Simulation summary

According to SCAN, rhombohedral AlBNAs (R3m, no. 160) (-1% uniaxial strain parallel to [0001]) has a volume of 12.2 Å³ per atom.